| Compound | Symmetry | Theory | Remark | Formation energy referenced to the R-3m phases of ScInN2 and GaInN2 [meV/atom] |
|---|---|---|---|---|
| monoclinic In3GaSc2N6 | C2/m | LAK | doubtful: it includes the strain energy of another functional's geometry | 10.88 |